{"formula": "Si–C bond scission in Si(OSiH3)3–CH3 (low-k SiCOH cluster model) by HF together with H3O⁺ in water", "case": "3 additional explicit water molecules, 1 M preassociated etchant, associative pathway", "xc": "ωB97M-V/SMD//B3LYP-D4", "remark": "this method missed its lab check", "electronic energy of the reactant complex relative to the isolated reactants [kJ mol⁻¹]": -31.0, "ΔE_elec of TS1 (Si–F formation, H transfer) vs. separated reactants [kJ mol⁻¹]": 8.9, "electronic energy of the intermediate (IM, adduct) relative to the separated-reactant asymptote [kJ mol⁻¹]": 5.6, "electronic energy of TS2 (Si-C bond cleavage and H transfer) relative to the separated reactants [kJ mol⁻¹]": 103.3, "ΔE_elec of the product complex vs. separated reactants [kJ mol⁻¹]": -133.1}